Formula; Space group; Functional; Remark; Formation energy [eV per atom]
MgCdSi2P4; I-4; r2SCAN+rVV10; -; -0.40
PdAuIn4; P4/mmm; DFT (PBEsol); -; -0.33
SrH2CdO2Cl2; P3m1; r2SCAN meta-GGA; -; -1.79
MgGeTe2; P63mc; r2SCAN+rVV10; -; -0.38
InGaPAs; P3m1; DFT (PBEsol); -; -0.23
RuPtO4; Cmmm; DFT (PBEsol); -; -0.84
MgSiN2; Cm; DFT-LDA; -; -1.53
InCu2Ga3O6; C2/m; DFT-LDA; doubtful: it includes the strain energy of another functional's geometry; -1.59
C3H12GaN; R3m; vdW-DF-cx; doubtful: it includes the strain energy of another functional's geometry; -0.08
TaRu; Pnma; DFT-LDA; doubtful: it includes the strain energy of another functional's geometry; -0.22
KHgInBr6; P312; r2SCAN meta-GGA; -; -1.20
MgK2ZnH6; Fm-3m; PET-MAD-S 1.6 (machine-learned potential); -; -0.23